HgCdSeTe [No. 160], Cl replacing Se, 1 in 7 / PBE / calculated highest occupied to lowest unoccupied eigenvalue gap 0.000 eV